* Ru₃NaSi₂ [P6/mmm]: DFT-PBEsol mass per unit volume 6.681 g/cm^3, ⟨d_NN⟩ 2.544 Å, lattice parameter a 5.466 Å, unit cell dimension c 3.673 Å, mean distance between the sodium site and the 20 closest atoms 3.290 Å
* ordered Hg₀.₅Zn₀.₅Se [P3m1]: DFT (LDA) mass per unit volume 7.090 g/cm^3, ⟨d_NN⟩ 2.493 Å, lattice parameter a 4.103 Å, unit cell dimension c 34.05 Å, mean distance between the selenium site and the 4 closest atoms 2.531 Å
* BST 50/50 [P4/mmm]: DFT-PBE mass per unit volume 5.502 g/cm^3, ⟨d_NN⟩ 2.140 Å, lattice parameter a 3.977 Å, unit cell dimension c 7.951 Å, mean distance between the titanium site and the 6 closest atoms 1.988 Å
* AlAuCaLi [F-43m]: DFT-PBEsol mass per unit volume 6.223 g/cm^3, ⟨d_NN⟩ 2.864 Å, lattice parameter a 6.613 Å, mean distance between the gold site and the 8 closest atoms 2.864 Å
* TlKCl₂ [P-3m1]: DFT-PBEsol mass per unit volume 4.221 g/cm^3, ⟨d_NN⟩ 3.127 Å, lattice parameter a 4.322 Å, unit cell dimension c 7.644 Å, mean distance between the chlorine site and the 6 closest atoms 3.143 Å
* Ta₃SbSe₁₆I₂ [F222]: DFT-PBEsol mass per unit volume 6.046 g/cm^3, ⟨d_NN⟩ 2.538 Å, lattice parameter a 13.23 Å, length of lattice vector b 13.28 Å, unit cell dimension c 13.64 Å, mean distance between the antimony site and the 8 closest atoms 2.906 Å
* Cd₂PbSe₃ [Imm2]: DFT-PBEsol mass per unit volume 5.931 g/cm^3, ⟨d_NN⟩ 2.673 Å, lattice parameter a 4.363 Å, length of lattice vector b 13.68 Å, unit cell dimension c 6.277 Å, mean distance between the selenium site and the 4 closest atoms 2.736 Å
* Ruddlesden-Popper HfSr₂O₄: DFT-PBEsol mass per unit volume 6.646 g/cm^3, ⟨d_NN⟩ 2.144 Å, lattice parameter a 4.065 Å, unit cell dimension c 12.63 Å, mean distance between the hafnium site and the 6 closest atoms 2.049 Å
* Mo₅ZrN₆ [C2/m]: DFT-PBE mass per unit volume 8.629 g/cm^3, ⟨d_NN⟩ 2.141 Å, lattice parameter a 17.35 Å, length of lattice vector b 2.968 Å, unit cell dimension c 5.105 Å, conventional unit cell angle β 106.5 degrees
* CaCH₂S₃Cl [C2/m]: DFT-PBEsol mass per unit volume 2.045 g/cm^3, ⟨d_NN⟩ 1.755 Å, lattice parameter a 11.10 Å, length of lattice vector b 8.889 Å, unit cell dimension c 8.131 Å, conventional unit cell angle β 131.2 degrees
* NbTaK₆Se₁₆ [C2]: DFT-PBE mass per unit volume 3.859 g/cm^3, ⟨d_NN⟩ 2.654 Å, lattice parameter a 13.43 Å, length of lattice vector b 8.595 Å, unit cell dimension c 13.44 Å, conventional unit cell angle β 100.5 degrees
* Ti₂P₄Te [P-6m2]: DFT-PBEsol mass per unit volume 3.451 g/cm^3, ⟨d_NN⟩ 2.387 Å, lattice parameter a 4.328 Å, unit cell dimension c 10.30 Å, mean distance between the tellurium site and the 3 closest atoms 2.499 Å